First-principles data

We ran PBE+U on VRb₄O₄ (P1̄) and found that its magnetization M is 0.1 μB per atom.

We ran RPBE on trirutile Ta₂CoO₆ (+0.75% uniaxial strain along [100]) and found that its magnetization M is 0.3 μB per atom.

We ran DFT (PBEsol) on rutile VO₂ (P4₂/mnm) (-1.2% uniaxial strain along [001]) and found that its magnetization M is 0.3 μB per atom.

We ran DFT (PBE) on NiV₇Hf₆ (P6₃/mmc) and found that its magnetization M is 0.0 μB per atom.

We ran PBE+U on CrSrGe₃O₉ (Cc) and found that its magnetization M is 0.1 μB per atom.

When Ga₂NiSe₄ (I4̄2m) is calculated with DFT (PBE), the magnetization M is 0.3 μB per atom.

When MnGeO₃ (R3c) (at 5 GPa) is calculated with mBJ (remark: not the ground state), the magnetization M is 1.0 μB per atom.

When NiPtRuFe₃ (P3m1) is calculated with DFT-LDA (remark: not the ground state), the magnetization M is 1.1 μB per atom.

We ran DFT (PBE) on Cr3GeO8 (Pmmm) (on the lattice of Cr3SiO8) and found that its magnetization M is 0.5 μB per atom.

We ran r2SCAN meta-GGA on Al₃FeO₆ (Pc) and found that its magnetization M is 0.0 μB per atom.

We ran DFT (PBE) on AlAuFeMn (F4̄3m) (on the lattice of MnFeNiAl) and found that its magnetization M is 1.1 μB per atom.

When MnInCoO₄ (C2/c) is calculated with r2SCAN meta-GGA, the magnetization M is 0.7 μB per atom.